Al2Co2SiGe (No. 99), 1/1 SL | PBEsol+SOC | maximum absolute site-resolved orbital moment m_orb: 0.012 μB